First-principles data

* Ga3InTe4 in I422: MACE-MPA-0 (machine-learned potential) volume 29.9 Å³ per atom
* SeS in P4/mmm: DFT (PBEsol) volume 19.1 Å³ per atom